compound; symmetry; theory; B0 [GPa]
Br3 Sc1; P6_3/m; PBEsol; 9
Ag1 Al1 Li1 S4 Tl1; I-4; PET-OMat-S (machine-learned potential); 44